First-principles data

We ran HSE06 on r2SCAN geometries on an O atom (bonded to 2 In and 1 Ga; 3.81 Å from the defect) at interstitial H (charge -1; as a hydroxyl; nearest metals Ga at 2.4 Å, In at 2.5 Å, In at 2.6 Å, In at 2.6 Å and In at 2.9 Å) in non-crystalline In-Ga oxide of metal composition In:Ga = 2:1 (remark: such values missed their lab check; a learned potential made the glass; it may ionize in a larger cell; metals trap two of the electrons, and in HSE06 such forms are almost never as stable as charge +1) and found that its quadrupole coupling C_Q of ¹⁷O is 5.03 MHz.

We ran ωB97X-D3(BJ) on the complex of the products Mo(N(CH3)2)F4 and Al(N(CH3)2)2F formed in the gas-phase ligand exchange of MoF5 with Al(N(CH3)2)3 (2S+1 = 2) and found that its net spin population on the first reactant's atoms is 1.07.

We ran HSE06 on a Si vacancy with added 2 H near the interface of HfO2/SiO2 on Si(001) (in the silicon, 3.0 Å away from interface 1 with SiO2, top (001) face) (remark: one site in one model) and found that its net spin moment (charge state +2) is 0.00 μB.

We ran binary-encounter-Bethe (BEB) theory on Hartree-Fock orbitals with an ωB97M-V threshold on gaseous Hf(OH) (name: hydroxohafnium) (remark: not checked against measurements; its ionization threshold is unsure) and found that its total electron-impact ionization cross section at 8 eV is 0.994 Å², its total electron-impact ionization cross section at 10 eV is 2.42 Å² and its total electron-impact ionization cross section at 12 eV is 3.54 Å².